Simulation summary

formula; symmetry; system; functional; remark; result
quartz (O2Si); P3221; S_O–Mg_Si pair, charge +1, spin 1/2, about C1 symmetry, nucleus: S with 1 O at 1.59 Å and 1 Si at 2.32 Å, part of the defect and with the most spin; DFT-HSE06; this charge is never the stable one; "³³S nuclear quadrupole coupling constant -36.5 MHz; quadrupolar asymmetry parameter ηQ 0.82; site spin magnetisation (Voronoi-cell integration) 0.676 electrons; s-projected spin magnetization within the atom's PAW sphere 0.021 electrons; local p-channel spin population (PAW-sphere projection) 0.444 electrons; atomic d spin population ρd (PAW sphere) 0.007 electrons"
c-BN; -; S_N–C_B pair, charge +1, spin 1/2, about C3v symmetry, nucleus: S with 3 B at 1.77 Å and 1 C at 1.99 Å, part of the defect, 1.99 Å from the atom with the most spin; DD-PBE0 on HSE06 geometries; -; "³³S nuclear quadrupole coupling constant 6.54 MHz; site spin magnetisation (Voronoi-cell integration) 0.191 electrons"
MgO; Fm-3m; S_O, charge +3, spin 1/2, about C1 symmetry, nucleus: S with 1 O at 1.69 Å and 6 Mg at 2.20 to 2.74 Å, part of the defect and with the most spin; PBEsol on HSE06 geometries; "this charge is never the stable one; the sign means little, as η is near 1"; ³³S nuclear quadrupole coupling constant -50.5 MHz
diamond-cubic Ge; Fd-3m; S on Ge's site next to a vacancy of Ge, at the measured lattice, charge +1, spin 1/2, about Cs symmetry, nucleus: S with 3 Ge at 2.41 Å, part of the defect, 3.95 Å from the atom with the most spin; r2SCAN on HSE06 geometries; "probably depends on the cell's size; sensitive to the k-mesh"; "³³S nuclear quadrupole coupling constant 21.5 MHz; site spin magnetisation (Voronoi-cell integration) 0.005 electrons"